First-principles data

Ta2NbMoSe8 in Imm2, neutral Ta interstitial, 24-atom cell, from the pure elements by r²SCAN+rVV10 (remark: doubtful: the cells may differ in a second way, such as a distortion that only some of them made, so their differences needn't come from the stated change) → formation energy -1.00 eV
LaTaGe in P4/nmm by MACE-MPA-0 (machine-learned potential) → elastic constant C44 33.63 GPa, Poisson's ratio (Hill average) 0.315
Pd3AuSn in C2/c, (001) surface, 4.6 Å film by MACE-MPA-0 (machine-learned potential) → surface energy 0.89 J/m²
tetragonal ordered Sr₀.₅Ca₀.₅CuF₄ in #82, neutral Li interstitial defect, 24-atom cell by AK13 → net spin moment of the cell 3 μB, largest spin moment on one atom 0.661 μB
EuAgSeF in P4/nmm by r²SCAN → density of states within about 0.2 eV of the Fermi level 2.035 states/eV per atom, spin polarisation near the Fermi level 99.12 %, largest spin moment on one atom 6.539 μB
Mo2RhNi in Pmmm by PET-OMat-S (machine-learned potential) → bulk modulus 244 GPa
tetragonal Hf₃Se₂ in #139, 2D form, 3 layers by MS0 (remark: doubtful) → work function 3.90 eV
trigonal ordered Hf₀.₅Ti₀.₅S₀.₂₅Se₁.₇₅ in #156 by r²SCAN+rVV10 → density of states within about 0.4 eV of the Fermi level 0.186 states/eV per atom
La2NiS in Cmcm, (001) surface, 8.2 Å film by GGA-PBEsol → mean distance to the nearest neighbour 2.703 Å, distance between the film's outermost nuclei 6.254 Å, shortest distance between two atoms 2.396 Å
monoclinic Au₃Ag₂CuIn₂ in #8, (010) surface plane, 7.5 Å film by GGA-PBEsol → surface energy 0.70 J/m²
orthorhombic ordered Ba₁.₅Sr₀.₅Pt₄GeSb₃ in #42 by SevenNet-l3i5 (machine-learned potential) → formation energy -0.80 eV per atom
V3Cr2Ru in P4/mmm, (101) surface, 8.3 Å film by r²SCAN+rVV10 → surface energy 3.75 J/m²
monoclinic Ta₅Bi in #10 by GGA-PBEsol → density of states within about 0.4 eV of the Fermi level 0.718 states/eV per atom
monoclinic Ta₂WMo₆ in #12, (110) surface plane, 8.4 Å film by r²SCAN+SOC (remark: doubtful: it includes the strain energy of another functional's geometry) → surface energy 3.37 J/m²
monoclinic MgPb₃S₄ in #12, Sb-on-Mg substitution, 1 in 6 by HSE (remark: doubtful) → substitution energy 3.21 eV
BaZrN₂, (100)-cut slab, about 10 Å thick, with Ca for the outermost Ba by r²SCAN → ionization energy 3.27 eV
triclinic Ga₅BAs₆ in #1, Si-on-B substitution, 1 in 4 by r²SCAN → lattice constant a 3.954 Å, lattice constant b 6.804 Å, lattice constant c 10.37 Å, mean distance from the doped site to its 4 nearest neighbours 2.469 Å, change in volume per atom 1.810 %
hexagonal Co₂PdNi in #187, (112̄0) surface plane, 6.4 Å film by vdW-DF2 → magnetic moment 1.16 μB per atom
AgSnMnTe₃, (001)-cut slab, about 9 Å thick (on the ordered crystal's own axes) by MS-B86bl → density of states within about 0.2 eV of the Fermi level 0.227 states/eV per atom, spin polarisation near the Fermi level 92.10 %, largest spin moment on one atom 3.982 μB
tetragonal LaYAl₂ in #123 by LDA → density of states within about 0.2 eV of the Fermi level 0.420 states/eV per atom, mean Fermi velocity 4.651 10⁵ m/s
orthorhombic ordered PbS₀.₆Se₀.₂Te₀.₂ in #44, (100) surface plane, 8.5 Å film by HISS+SOC → ionization energy 4.67 eV
RuFe2Al3 in P4/mmm, (110) surface, 8.2 Å film by HISS (remark: doubtful: it includes the strain energy of another functional's geometry) → surface energy 1.65 J/m²
orthorhombic ordered MgPt₂Al₁.₅Ga₀.₅ in #25 by PET-MAD-S 1.6 (machine-learned potential) → energy of mixing from MgPt2Ga2 and MgPt2Al2 in the Pmmn structure -0.211 meV/atom
tetragonal HoAu₂ in #139, (001) surface plane, 4.5 Å film by WC (remark: doubtful: it includes the strain energy of another functional's geometry) → surface energy 1.15 J/m²